Simulation summary

* perovskite CdVO₃: r2SCAN+U, with HSE06's ε∞ εs 85